Computed values

According to SOGGA, PbVO2H (P4/mmm) (remark: not the ground state; doubtful) has an elastic constant C44 of 55.18 GPa, a ν_VRH of 0.283, a longitudinal acoustic velocity (polycrystalline average) of 4.968 km s⁻¹, a transverse elastic wave velocity in the polycrystal of 2.734 km s⁻¹ and an elastic-constant Debye temperature TD of 405.2 K.
According to PET-OMat-S (machine-learned potential), hexagonal ZrHf2B6 (zirconium hafnium boride) (P6/mmm, hexagonal) has an elastic constant C44 of 253.9 GPa, a ν_VRH of 0.129, a longitudinal acoustic velocity (polycrystalline average) of 7.625 km s⁻¹, a transverse elastic wave velocity in the polycrystal of 4.977 km s⁻¹ and an elastic-constant Debye temperature TD of 752.2 K.
At the LDA level, tetragonal Ga2AlAsSb2 (I-4m2, tetragonal) shows a formation energy from the elements of 0.02 eV per atom.
At the r²SCAN+D4 level, BiSbSTeSe (Cm) (+1% biaxial strain in the (100) plane) shows a cell volume per atom of 30.0 Å3/atom.
At the LDA level, Co2InGe2 (P-3m1) shows a density of states within about 0.2 eV of the Fermi energy of 0.342 states/eV per atom.
At the PET-OMat-S (machine-learned potential) level, monoclinic Cu2TiSTe2 (C2/m, monoclinic) shows a formation energy from the elements of -0.53 eV per atom.
At the r²SCAN+SOC level, K2Au2SeS (Pmc21) shows a theoretical band gap Eg of 2.18 eV.
At the r2SCAN level, cubic ReGe (rhenium germanide) (P2_13, cubic) (using the ReSi cell parameters) shows a λ of 0.644 and an electron MFP at room temperature of 2.502 nm.
According to PBEsol+DMFT, La2TiInO6 (R-3) has a largest long-lived d-shell local moment in the paramagnetic state of 0.919 Bohr magnetons and a maximum instantaneous local moment of a d shell of 1.328 Bohr magnetons.
According to optB88-vdW, orthorhombic Ni2PdS4 (nickel palladium sulfide) (Cmmm, orthorhombic) (at a pressure of 12 GPa) has a density of states within about 0.2 eV of the Fermi energy of 0.564 states/eV per atom.
According to r2SCAN, BaZn2AgGe (I4mm) has a density of states within about 0.2 eV of the Fermi energy of 0.368 states/eV per atom, a Drude plasma energy ħω_p averaged over directions of 4.811 eV, a ħω_p,ab of 4.732 eV, a c-axis unscreened plasma energy of 4.966 eV, a ⟨ρλ⟩ (orientational average) of 16.12 10⁻¹⁶ Ω m² and a ρλ perpendicular to the c-axis of 15.41 10⁻¹⁶ Ω m².
According to r2SCAN, trigonal CaAl2Ge2O8 (P-3, trigonal) has a frequency of the lowest Γ-point optical mode (negative values denote imaginary frequencies) of 97.55 cm⁻¹, a directionally averaged lattice thermal conductivity κL at room temperature of 6.445 W/(m·K), a lattice thermal conductivity perpendicular to the c axis at room temperature of 7.227 W/(m·K), a lattice thermal conductivity κL along c at room temperature of 4.881 W/(m·K) and an orientation-averaged phonon thermal conductivity at room temperature for isotopically pure material of 6.501 W/(m·K).